Simulation summary

Q: What does DFT-LDA give for CoCuNi (100) (P4/nmm, No. 129) (d_slab = 3.7 Å)?
A: The electronic density of states near the Fermi level (within about 0.2 eV) is 1.020 states/eV per atom, the DOS spin polarization near EF is -68.06 % and the max. atomic spin moment ms is 1.863 μB.